First-principles data

Compound & Space group & System & Theory & Remark & Isotropic hf interaction constant a of ⁶⁹Ga [MHz] & Axial hyperfine coupling constant b of ⁶⁹Ga (with A∥ = a + 2b) [MHz] \\
\hline
wurtzite GaN & P63mc & Fe on Ga's site next to O on N's site, charge +1, spin 5/2, about Cs symmetry, nucleus: Ga with 4 N at 1.94 to 1.96 Å, 3.17 Å from the atom with the most spin, mean of 2 alike & PBEsol on HSE06 geometries & the isotropic part lacks core polarization & 8.19 & 1.39 \\